First-principles data

At the r²SCAN level, an O atom (neighbours Ga at 1.86 Å (which has 4 O), Ga at 1.93 Å (3 O), Zn at 1.93 Å (4 O); 2.73 Å from the defect) at an O vacancy (charge +1; the missing O was bonded to 2 Ga and 1 Zn; nearest metals Ga at 1.7 Å, Zn at 2.6 Å, Zn at 3.1 Å, Ga at 3.2 Å and Zn at 3.5 Å) in amorphous multicomponent oxide with In, Ga and Zn cations in a mole ratio of 1:3:6 (remark: not checked against measurements; a learned potential made the glass; this form is never the stable one in HSE06) shows a ¹⁷O isotropic hyperfine coupling constant of -82.0 MHz, a principal ¹⁷O hyperfine coupling constant of smallest magnitude of -74.0 MHz, a ¹⁷O HFC tensor principal value of intermediate magnitude of -74.0 MHz and a largest-magnitude principal component of the oxygen-17 hyperfine interaction of -98.0 MHz. At the HSE06 on r²SCAN geometries level, an O atom (neighbours Ga at 1.87 Å (which has 4 O), Zn at 1.98 Å (4 O), In at 2.14 Å (5 O), Ga at 2.20 Å (5 O); 2.88 Å from the defect) at an O vacancy holding one H (charge 0; as H on metal; the missing O was bonded to 3 In; nearest metals In at 2.1 Å, In at 2.1 Å, In at 2.2 Å, Zn at 2.9 Å and Ga at 3.5 Å) in non-crystalline InGaZnO$_{4}$ formed by cooling at 3 kelvin per picosecond (remark: not checked against measurements; a learned potential made the glass; it may ionize in a larger cell; this form is never the stable one in HSE06) shows a ¹⁷O isotropic hyperfine coupling constant of -41.9 MHz, a principal ¹⁷O hyperfine coupling constant of smallest magnitude of -36.2 MHz, a ¹⁷O HFC tensor principal value of intermediate magnitude of -36.5 MHz and a largest-magnitude principal component of the oxygen-17 hyperfine interaction of -52.9 MHz. According to r²SCAN, an O atom (neighbours Ga at 1.85 Å (which has 4 O), Ga at 2.16 Å (5 O), In at 2.18 Å (4 O), Ga at 2.33 Å (6 O); 2.43 Å from the defect) at an O vacancy holding one H (charge 0; as H on metal; the missing O was bonded to 3 Ga; nearest metals Ga at 1.8 Å, Ga at 2.1 Å, Ga at 2.3 Å, Ga at 3.2 Å and Ga at 3.3 Å) in amorphous indium-gallium oxide (1:5 In:Ga) (remark: not checked against measurements; a learned potential made the glass; it may ionize in a larger cell; this form is never the stable one in HSE06) has a ¹⁷O isotropic hyperfine coupling constant of -69.0 MHz, a principal ¹⁷O hyperfine coupling constant of smallest magnitude of -54.0 MHz, a ¹⁷O HFC tensor principal value of intermediate magnitude of -54.0 MHz and a largest-magnitude principal component of the oxygen-17 hyperfine interaction of -97.0 MHz. According to LAK on r²SCAN geometries, an O atom (neighbours Ga at 1.89 Å (which has 4 O), Ga at 1.93 Å (4 O), Ga at 2.00 Å (5 O); 2.53 Å from the defect) at an O vacancy (charge +1; the missing O was bonded to 3 Ga; nearest metals Ga at 1.8 Å, Ga at 1.8 Å, Ga at 2.8 Å, Ga at 3.1 Å and Ga at 3.6 Å) in amorphous-phase Ga$_{2}$O$_{3}$ (remark: not checked against measurements; a learned potential made the glass; this form is never the stable one in HSE06) has a ¹⁷O isotropic hyperfine coupling constant of -106 MHz, a principal ¹⁷O hyperfine coupling constant of smallest magnitude of -89.0 MHz, a ¹⁷O HFC tensor principal value of intermediate magnitude of -90.0 MHz and a largest-magnitude principal component of the oxygen-17 hyperfine interaction of -138 MHz. According to HSE06 on r²SCAN geometries, an O atom (neighbours Ga at 1.87 Å (which has 4 O), Zn at 2.10 Å (4 O), In at 2.26 Å (5 O), In at 2.30 Å (4 O); 2.08 Å from the defect) at an O vacancy (charge +1; the missing O was bonded to 2 In and 1 Ga; nearest metals In at 1.7 Å, In at 2.1 Å, Ga at 2.1 Å, Ga at 3.2 Å and Zn at 3.4 Å) in amorphous multicomponent oxide with In, Ga and Zn cations in a mole ratio of 2:1:2 (remark: not checked against measurements; a learned potential made the glass; it may ionize in a larger cell; this form is never the stable one in HSE06) has a ¹⁷O isotropic hyperfine coupling constant of -71.6 MHz, a principal ¹⁷O hyperfine coupling constant of smallest magnitude of -60.2 MHz, a ¹⁷O HFC tensor principal value of intermediate magnitude of -60.3 MHz and a largest-magnitude principal component of the oxygen-17 hyperfine interaction of -94.2 MHz. According to r²SCAN, an O atom (neighbours Ga at 1.83 Å (which has 3 O), Ga at 1.87 Å (4 O), Zn at 2.02 Å (4 O); 3.07 Å from the defect) at an O vacancy (charge +1; the missing O was bonded to 3 Ga; nearest metals Ga at 1.7 Å, Ga at 1.9 Å, Ga at 2.6 Å, Ga at 3.4 Å and Zn at 3.4 Å) in amorphous multicomponent oxide with In, Ga and Zn cations in a mole ratio of 1:2:1 (remark: not checked against measurements; a learned potential made the glass; this form is never the stable one in HSE06) has a ¹⁷O isotropic hyperfine coupling constant of -30.6 MHz, a principal ¹⁷O hyperfine coupling constant of smallest magnitude of -15.9 MHz, a ¹⁷O HFC tensor principal value of intermediate magnitude of -16.2 MHz and a largest-magnitude principal component of the oxygen-17 hyperfine interaction of -59.7 MHz. According to r²SCAN, an O atom (neighbours Ga at 1.83 Å (which has 4 O), Ga at 1.85 Å (3 O), Zn at 1.97 Å (4 O); 2.92 Å from the defect) at an O vacancy (charge +1; the missing O was bonded to 1 In, 1 Ga and 2 Zn; nearest metals Ga at 1.8 Å, Zn at 2.0 Å, In at 2.5 Å, Zn at 2.6 Å and Ga at 3.2 Å) in amorphous multicomponent oxide with In, Ga and Zn cations in a mole ratio of 1:1:4 (remark: not checked against measurements; a learned potential made the glass; this form is never the stable one in HSE06) has a ¹⁷O isotropic hyperfine coupling constant of -26.4 MHz, a principal ¹⁷O hyperfine coupling constant of smallest magnitude of -14.7 MHz, a ¹⁷O HFC tensor principal value of intermediate magnitude of -14.9 MHz and a largest-magnitude principal component of the oxygen-17 hyperfine interaction of -49.6 MHz. According to LAK on r²SCAN geometries, an O atom (neighbours Zn at 1.94 Å (which has 4 O), Zn at 1.95 Å (4 O), Zn at 2.01 Å (4 O), Zn at 2.03 Å (4 O); 2.41 Å from the defect) at interstitial H (charge 0; as H on metal; nearest metals Zn at 1.7 Å, Zn at 1.7 Å, Zn at 2.5 Å, Zn at 2.9 Å and Zn at 3.0 Å) in amorphous In-Zn oxide (In:Zn = 1:5) (remark: a learned potential made the glass; the structure isn't a minimum in HSE06; this form is never the stable one in HSE06) has a ¹⁷O isotropic hyperfine coupling constant of -31.7 MHz, a principal ¹⁷O hyperfine coupling constant of smallest magnitude of -14.0 MHz, a ¹⁷O HFC tensor principal value of intermediate magnitude of -14.2 MHz and a largest-magnitude principal component of the oxygen-17 hyperfine interaction of -66.9 MHz. According to r²SCAN, an O atom (neighbours Ga at 1.80 Å (which has 3 O), Zn at 1.97 Å (4 O), In at 2.12 Å (6 O); 2.76 Å from the defect) at an O vacancy holding one H (charge 0; as H on metal; the missing O was bonded to 2 In, 1 Ga and 1 Zn; nearest metals Zn at 2.1 Å, In at 2.2 Å, In at 2.2 Å, Ga at 2.2 Å and Zn at 3.4 Å) in amorphous multicomponent oxide with In, Ga and Zn cations in a mole ratio of 2:1:3 (remark: not checked against measurements; a learned potential made the glass; this form is never the stable one in HSE06) has a ¹⁷O isotropic hyperfine coupling constant of -11.5 MHz, a principal ¹⁷O hyperfine coupling constant of smallest magnitude of -2.5 MHz, a ¹⁷O HFC tensor principal value of intermediate magnitude of -2.8 MHz and a largest-magnitude principal component of the oxygen-17 hyperfine interaction of -29.2 MHz. According to r²SCAN, an O atom (neighbours Ga at 1.80 Å (which has 3 O), Zn at 1.87 Å (4 O), Zn at 1.91 Å (4 O); 2.91 Å from the defect) at an O vacancy (charge +1; the missing O was bonded to 2 Ga and 1 Zn; nearest metals Ga at 1.7 Å, Zn at 1.9 Å, Zn at 2.5 Å, Ga at 3.2 Å and Zn at 3.6 Å) in amorphous Ga-Zn oxide (Ga:Zn = 1:2) (remark: not checked against measurements; a learned potential made the glass; this form is never the stable one in HSE06) has a ¹⁷O isotropic hyperfine coupling constant of -37.6 MHz, a principal ¹⁷O hyperfine coupling constant of smallest magnitude of -26.4 MHz, a ¹⁷O HFC tensor principal value of intermediate magnitude of -26.6 MHz and a largest-magnitude principal component of the oxygen-17 hyperfine interaction of -59.8 MHz. At the HSE06 on r²SCAN geometries level, an O atom (neighbours Ga at 1.87 Å (which has 3 O), In at 2.23 Å (5 O), In at 2.29 Å (6 O), In at 2.32 Å (6 O); 2.68 Å from the defect) at an O vacancy (charge +1; the missing O was bonded to 2 In, 1 Ga and 1 Zn; nearest metals Ga at 1.8 Å, In at 2.0 Å, Zn at 2.4 Å, In at 2.7 Å and In at 3.6 Å) in amorphous multicomponent oxide with In, Ga and Zn cations in a mole ratio of 5:1:6 (remark: not checked against measurements; a learned potential made the glass; this form is never the stable one in HSE06) shows a ¹⁷O isotropic hyperfine coupling constant of -44.7 MHz, a principal ¹⁷O hyperfine coupling constant of smallest magnitude of -31.0 MHz, a ¹⁷O HFC tensor principal value of intermediate magnitude of -31.4 MHz and a largest-magnitude principal component of the oxygen-17 hyperfine interaction of -71.6 MHz. According to HSE06 on r²SCAN geometries, an O atom (neighbours In at 2.11 Å (which has 4 O), In at 2.14 Å (6 O), In at 2.20 Å (5 O), In at 2.21 Å (6 O); 2.64 Å from the defect) at an O vacancy (charge +1; the missing O was bonded to 4 In; nearest metals In at 2.2 Å, In at 2.2 Å, In at 2.3 Å, In at 2.3 Å and In at 3.4 Å) in amorphous multicomponent oxide with In, Ga and Zn cations in a mole ratio of 10:1:1 (remark: not checked against measurements; a learned potential made the glass; it may ionize in a larger cell; this form is never the stable one in HSE06) has a ¹⁷O isotropic hyperfine coupling constant of -70.1 MHz, a principal ¹⁷O hyperfine coupling constant of smallest magnitude of -61.7 MHz, a ¹⁷O HFC tensor principal value of intermediate magnitude of -62.3 MHz and a largest-magnitude principal component of the oxygen-17 hyperfine interaction of -86.3 MHz. According to LAK on r²SCAN geometries, an O atom (neighbours In at 2.08 Å (which has 5 O), In at 2.16 Å (5 O), In at 2.17 Å (7 O), In at 2.38 Å (7 O); 2.75 Å from the defect) at an O vacancy (charge +1; the missing O was bonded to 4 In; nearest metals In at 1.9 Å, In at 2.1 Å, In at 2.3 Å, In at 2.5 Å and Ga at 3.4 Å) in amorphous In-Ga oxide (In:Ga = 2:1) (remark: not checked against measurements; a learned potential made the glass; it may ionize in a larger cell; this form is never the stable one in HSE06) has a ¹⁷O isotropic hyperfine coupling constant of -35.5 MHz, a principal ¹⁷O hyperfine coupling constant of smallest magnitude of -28.8 MHz, a ¹⁷O HFC tensor principal value of intermediate magnitude of -29.1 MHz and a largest-magnitude principal component of the oxygen-17 hyperfine interaction of -48.8 MHz. According to r²SCAN, an O atom (neighbours Ga at 1.86 Å (which has 4 O), Zn at 1.94 Å (4 O), Zn at 1.94 Å (4 O), In at 2.40 Å (4 O); 3.21 Å from the defect) at an O vacancy holding one H (charge 0; as H on metal; the missing O was bonded to 2 In and 1 Ga; nearest metals In at 1.7 Å, In at 2.0 Å, Ga at 2.2 Å, Zn at 3.4 Å and Zn at 3.5 Å) in amorphous In-Ga-Zn oxide (In:Ga:Zn = 1:3:2) (remark: not checked against measurements; a learned potential made the glass; this form is never the stable one in HSE06) has a ¹⁷O isotropic hyperfine coupling constant of -63.8 MHz, a principal ¹⁷O hyperfine coupling constant of smallest magnitude of -52.8 MHz, a ¹⁷O HFC tensor principal value of intermediate magnitude of -53.0 MHz and a largest-magnitude principal component of the oxygen-17 hyperfine interaction of -85.4 MHz. At the HSE06 on r²SCAN geometries level, an O atom (neighbours Ga at 1.85 Å (which has 4 O), Ga at 1.88 Å (3 O), In at 2.12 Å (5 O); 3.18 Å from the defect) at an O vacancy (charge +1; the missing O was bonded to 2 Ga and 1 Zn; nearest metals Ga at 1.8 Å, Zn at 2.1 Å, Ga at 2.2 Å, Zn at 2.8 Å and Ga at 3.2 Å) in amorphous multicomponent oxide with In, Ga and Zn cations in a mole ratio of 2:3:1 (remark: not checked against measurements; a learned potential made the glass; it may ionize in a larger cell; this form is never the stable one in HSE06) shows a ¹⁷O isotropic hyperfine coupling constant of -94.0 MHz, a principal ¹⁷O hyperfine coupling constant of smallest magnitude of -86.0 MHz, a ¹⁷O HFC tensor principal value of intermediate magnitude of -87.0 MHz and a largest-magnitude principal component of the oxygen-17 hyperfine interaction of -111 MHz. At the r²SCAN level, an O atom (neighbours Ga at 1.89 Å (which has 3 O), Zn at 1.99 Å (4 O), Zn at 1.99 Å (4 O), Zn at 2.11 Å (4 O); 3.16 Å from the defect) at an O vacancy holding one H (charge 0; as H on metal; the missing O was bonded to 2 Ga and 1 Zn; nearest metals Ga at 1.9 Å, Ga at 1.9 Å, Zn at 2.0 Å, Ga at 3.6 Å and Ga at 3.6 Å) in amorphous gallium-zinc oxide (1:1 Ga:Zn) (remark: not checked against measurements; a learned potential made the glass; it may ionize in a larger cell; this form is never the stable one in HSE06) shows a ¹⁷O isotropic hyperfine coupling constant of -81.0 MHz, a principal ¹⁷O hyperfine coupling constant of smallest magnitude of -72.7 MHz, a ¹⁷O HFC tensor principal value of intermediate magnitude of -72.9 MHz and a largest-magnitude principal component of the oxygen-17 hyperfine interaction of -97.5 MHz. At the HSE06 on r²SCAN geometries level, an O atom (neighbours In at 2.06 Å (which has 5 O), In at 2.07 Å (5 O), In at 2.14 Å (5 O); 1.8 Å from the defect) at an O vacancy holding one H (charge 0; as H on metal; the missing O was bonded to 4 In; nearest metals In at 1.9 Å, In at 2.0 Å, In at 2.4 Å, In at 3.8 Å and In at 3.8 Å) in amorphous indium-gallium oxide (3:1 In:Ga) (remark: not checked against measurements; a learned potential made the glass; it may ionize in a larger cell; this form is never the stable one in HSE06) shows a ¹⁷O isotropic hyperfine coupling constant of -52.7 MHz, a principal ¹⁷O hyperfine coupling constant of smallest magnitude of -46.3 MHz, a ¹⁷O HFC tensor principal value of intermediate magnitude of -46.8 MHz and a largest-magnitude principal component of the oxygen-17 hyperfine interaction of -65.0 MHz. According to HSE06 on r²SCAN geometries, an O atom (neighbours In at 2.07 Å (which has 3 O), Zn at 2.09 Å (4 O), In at 2.12 Å (5 O), In at 2.23 Å (6 O); 3.03 Å from the defect) at an O vacancy (charge +1; the missing O was bonded to 2 In and 1 Zn; nearest metals In at 1.5 Å, In at 2.5 Å, Zn at 2.7 Å, Ga at 3.2 Å and In at 3.5 Å) in amorphous multicomponent oxide with In, Ga and Zn cations in a mole ratio of 3:1:1 (remark: not checked against measurements; a learned potential made the glass; this form is never the stable one in HSE06) has a ¹⁷O isotropic hyperfine coupling constant of -61.0 MHz, a principal ¹⁷O hyperfine coupling constant of smallest magnitude of -45.7 MHz, a ¹⁷O HFC tensor principal value of intermediate magnitude of -46.4 MHz and a largest-magnitude principal component of the oxygen-17 hyperfine interaction of -90.8 MHz. At the r²SCAN level, an O atom (neighbours Ga at 1.80 Å (which has 4 O), Zn at 1.90 Å (4 O), Ga at 1.98 Å (5 O); 2.53 Å from the defect) at an O vacancy (charge +1; the missing O was bonded to 3 Ga; nearest metals Ga at 1.5 Å, Ga at 2.0 Å, Ga at 2.9 Å, Zn at 3.4 Å and Ga at 3.5 Å) in amorphous gallium-zinc oxide (2:1 Ga:Zn) (remark: not checked against measurements; a learned potential made the glass; this form is never the stable one in HSE06) shows a ¹⁷O isotropic hyperfine coupling constant of -26.6 MHz, a principal ¹⁷O hyperfine coupling constant of smallest magnitude of -18.3 MHz, a ¹⁷O HFC tensor principal value of intermediate magnitude of -18.5 MHz and a largest-magnitude principal component of the oxygen-17 hyperfine interaction of -43.1 MHz. According to HSE06 on r²SCAN geometries, an O atom (neighbours Ga at 1.86 Å (which has 4 O), Ga at 1.93 Å (5 O), In at 2.20 Å (4 O); 3.37 Å from the defect) at an O vacancy (charge +1; the missing O was bonded to 2 In and 1 Ga; nearest metals In at 2.0 Å, In at 2.1 Å, Ga at 2.8 Å, Zn at 3.7 Å and Ga at 3.8 Å) in amorphous multicomponent oxide with In, Ga and Zn cations in a mole ratio of 2:1:1 (remark: not checked against measurements; a learned potential made the glass; this form is never the stable one in HSE06) has a ¹⁷O isotropic hyperfine coupling constant of -43.1 MHz, a principal ¹⁷O hyperfine coupling constant of smallest magnitude of -33.2 MHz, a ¹⁷O HFC tensor principal value of intermediate magnitude of -33.4 MHz and a largest-magnitude principal component of the oxygen-17 hyperfine interaction of -62.7 MHz. At the LAK on r²SCAN geometries level, an O atom (neighbours Ga at 1.84 Å (which has 4 O), In at 2.02 Å (3 O), In at 2.25 Å (5 O); 4.25 Å from the defect) at interstitial H (charge 0; as a hydroxyl; nearest metals Ga at 2.4 Å, Ga at 2.6 Å, In at 2.7 Å, In at 2.8 Å and Ga at 2.8 Å) in amorphous indium-gallium oxide (1:1 In:Ga) (remark: not checked against measurements; a learned potential made the glass; this form is never the stable one in HSE06) shows a ¹⁷O isotropic hyperfine coupling constant of -43.1 MHz, a principal ¹⁷O hyperfine coupling constant of smallest magnitude of -33.4 MHz, a ¹⁷O HFC tensor principal value of intermediate magnitude of -33.8 MHz and a largest-magnitude principal component of the oxygen-17 hyperfine interaction of -62.0 MHz. At the LAK on r²SCAN geometries level, an O atom (neighbours Ga at 1.89 Å (which has 4 O), Ga at 1.98 Å (4 O), In at 2.15 Å (5 O), In at 2.39 Å (6 O); 2.85 Å from the defect) at an O vacancy (charge +1; the missing O was bonded to 1 In, 2 Ga and 1 Zn; nearest metals Ga at 1.8 Å, In at 2.3 Å, Zn at 2.7 Å, Ga at 2.8 Å and Zn at 3.2 Å) in amorphous In-Ga-Zn oxide (In:Ga:Zn = 1:4:1) (remark: not checked against measurements; a learned potential made the glass; this form is never the stable one in HSE06) shows a ¹⁷O isotropic hyperfine coupling constant of -91.0 MHz, a principal ¹⁷O hyperfine coupling constant of smallest magnitude of -79.0 MHz, a ¹⁷O HFC tensor principal value of intermediate magnitude of -79.0 MHz and a largest-magnitude principal component of the oxygen-17 hyperfine interaction of -116 MHz. According to HSE06 on r²SCAN geometries, an O atom (neighbours Ga at 1.84 Å (which has 4 O), Ga at 1.86 Å (4 O), Zn at 2.00 Å (4 O); H at 2.29 Å; 2.3 Å from the defect) at interstitial H (charge 0; as H on metal; nearest metals Zn at 1.9 Å, Ga at 2.2 Å, Ga at 2.8 Å, Ga at 2.9 Å and Ga at 3.0 Å) in amorphous gallium-zinc oxide (5:1 Ga:Zn) (remark: a learned potential made the glass; this form is never the stable one in HSE06) has a ¹⁷O isotropic hyperfine coupling constant of -53.1 MHz, a principal ¹⁷O hyperfine coupling constant of smallest magnitude of -39.0 MHz, a ¹⁷O HFC tensor principal value of intermediate magnitude of -39.1 MHz and a largest-magnitude principal component of the oxygen-17 hyperfine interaction of -81.3 MHz. According to r²SCAN, an O atom (neighbours Zn at 1.94 Å (which has 3 O), Zn at 2.01 Å (5 O), Zn at 2.01 Å (4 O), Zn at 2.06 Å (4 O); 2.79 Å from the defect) at an O vacancy (charge +1; the missing O was bonded to 4 Zn; nearest metals Zn at 1.8 Å, Zn at 1.9 Å, Zn at 2.4 Å, Zn at 3.0 Å and Zn at 3.1 Å) in amorphous Ga-Zn oxide (Ga:Zn = 1:5) (remark: not checked against measurements; a learned potential made the glass; this form is never the stable one in HSE06) has a ¹⁷O isotropic hyperfine coupling constant of -38.6 MHz, a principal ¹⁷O hyperfine coupling constant of smallest magnitude of -29.5 MHz, a ¹⁷O HFC tensor principal value of intermediate magnitude of -29.6 MHz and a largest-magnitude principal component of the oxygen-17 hyperfine interaction of -56.7 MHz. At the r²SCAN level, an O atom (neighbours Zn at 1.89 Å (which has 4 O), In at 2.04 Å (5 O), In at 2.17 Å (5 O); 2.78 Å from the defect) at an O vacancy (charge +1; the missing O was bonded to 3 In and 2 Zn; nearest metals Zn at 1.8 Å, In at 2.2 Å, In at 2.4 Å, Zn at 2.5 Å and In at 2.7 Å) in amorphous indium-zinc oxide (1:2 In:Zn) (remark: not checked against measurements; a learned potential made the glass; it may ionize in a larger cell; this form is never the stable one in HSE06) shows a ¹⁷O isotropic hyperfine coupling constant of -25.6 MHz, a principal ¹⁷O hyperfine coupling constant of smallest magnitude of -18.7 MHz, a ¹⁷O HFC tensor principal value of intermediate magnitude of -18.9 MHz and a largest-magnitude principal component of the oxygen-17 hyperfine interaction of -39.1 MHz. At the LAK on r²SCAN geometries level, an O atom (neighbours In at 2.07 Å (which has 5 O), In at 2.08 Å (5 O), In at 2.14 Å (6 O); 2.42 Å from the defect) at an O vacancy (charge +1; the missing O was bonded to 3 In and 1 Zn; nearest metals In at 2.0 Å, In at 2.3 Å, Zn at 2.4 Å, In at 2.4 Å and Zn at 3.2 Å) in amorphous multicomponent oxide with In, Ga and Zn cations in a mole ratio of 4:1:1 (remark: not checked against measurements; a learned potential made the glass; it may ionize in a larger cell; this form is never the stable one in HSE06) shows a ¹⁷O isotropic hyperfine coupling constant of -51.9 MHz, a principal ¹⁷O hyperfine coupling constant of smallest magnitude of -44.1 MHz, a ¹⁷O HFC tensor principal value of intermediate magnitude of -44.3 MHz and a largest-magnitude principal component of the oxygen-17 hyperfine interaction of -67.3 MHz.